Calculated properties

formula & space group & system & method & remark & result \\
\hline
polar orthorhombic (Pca21) Hf0.5Zr0.5O2 with Ga on 6.25% of the cation sites and compensating vacancies on 1.56% of the O sites & - & (001) film at -3% biaxial strain, one quasi-random Hf15Zr15Ga2O63 cell, single domain, axis 1 the long one and 3 along the polarization as counted from fluorite & r2SCAN+rVV10 & not checked against measurements & elastic constant C44 82 GPa; elastic constant C55 87 GPa; elastic constant C66 136 GPa \\
Cl interstitial in amorphous In-Ga-Zn-O (In:Ga:Zn = 4:1:1) & - & at a site where it rests at charge -1 as a chloride ion, with Cl bonded to Zn at 2.53 Å, In at 2.68 Å, In at 2.71 Å, In at 2.93 Å, Fermi level at the conduction band minimum, against ½Cl2 & DD-PBE0 & a learned potential made the glass; not checked against measurements; one site in one model & formation energy (charge -1) -1.20 eV \\
ceria (CeO2) & Fm-3m & Sn on Ce's site & HSE & this charge state isn't settled & distance from the Sn atom to its nearest neighbour, O (charge 0) 2.02 Å; displacement of the Sn atom from the lattice site (charge 0) 0.01 Å \\
amorphous InGaZnO4 (cooled at 270 K/ps) & - & O atom (bonded to 1 In, 2 Ga and 1 Zn; 3.73 Å from the defect) at interstitial H (charge +1; as a hydroxyl; nearest metals Ga at 2.3 Å, Zn at 2.5 Å, Zn at 2.6 Å, Ga at 2.6 Å and Zn at 2.8 Å) & LAK on r2SCAN geometries & such values missed their lab check; a learned potential made the glass; includes a lasting rearrangement of the glass & quadrupole coupling C_Q of ¹⁷O 3.38 MHz \\
Al(CH3)3Cl adsorbed on the Mo (111) facet & - & - & rev-vdW-DF2 & some starts fell apart, so it may be short-lived & shortest bond from adsorbate Al to surface Mo 2.87 Å; shortest bond from adsorbate C to surface Mo 2.15 Å; shortest bond from adsorbate H to surface Mo 2.17 Å; shortest bond from adsorbate Cl to surface Mo 2.46 Å; longest Al-C bond length within the adsorbate 2.35 Å; Al-Cl bond length within the adsorbate 2.60 Å \\
gaseous HCN & - & N2 bath gas at 100 Pa, reactant at 10 Pa & unimolecular rate theory on r2SCAN-D4//PBE0-D3(BJ) & the same calculation in ωB97M-V missed its lab check on main-group rates & log10 of an upper bound on the total one-step unimolecular decomposition rate in s⁻¹ (100 °C) -62.0; log10 of an upper bound on the total one-step unimolecular decomposition rate in s⁻¹ (200 °C) -46.8; log10 of an upper bound on the total one-step unimolecular decomposition rate in s⁻¹ (300 °C) -36.9; log10 of an upper bound on the total one-step unimolecular decomposition rate in s⁻¹ (400 °C) -29.9 \\
NW2 & R-3m, #166 & - & RPBE//rev-vdW-DF2 & not checked against measurements & harmonic free energy of formation at 200 °C (from solid W and N2 gas at 1 bar) 0.105 eV/atom; harmonic free energy of formation at 300 °C (from solid W and N2 gas at 1 bar) 0.134 eV/atom; harmonic free energy of formation at 400 °C (from solid W and N2 gas at 1 bar) 0.162 eV/atom \\
amorphous ternary oxide containing indium and gallium in a mole ratio of 3 to 1 & - & nearest metal to an H on metal at an O vacancy holding one H (charge -1; with two electrons trapped on metals) & LAK ΔSCF on r2SCAN geometries & not checked against measurements; a learned potential made the glass; without the cell's charged background, about 0.2 eV higher per unit of positive charge; most sites may ionize in a larger cell; some sites include a lasting rearrangement of the glass; most sites are probably less stable than at charge +1 & core-level Ga 2p binding-energy shift (relative to its element's mean in the defect-free film, mean over 5 sites where that is Ga) -0.02 eV; core-level Ga 2p binding-energy shift (relative to its element's mean in the defect-free film, lowest of 5 sites where that is Ga) -0.23 eV; core-level Ga 2p binding-energy shift (relative to its element's mean in the defect-free film, highest of 5 sites where that is Ga) 0.23 eV \\